DFT results

| compound | space group | system | functional | density of states within about 0.2 eV of the Fermi level [states/eV per atom] | energy relative to the unstrained cell [meV/atom] | uniaxial stress, positive in tension [GPa] |
|---|---|---|---|---|---|---|
| monoclinic Ag$_2$CuAu$_3$ | No. 12 | uniaxially strained by +3% along [010] | HSE12s+SOC | 0.217 | 1.910 | 0.638 |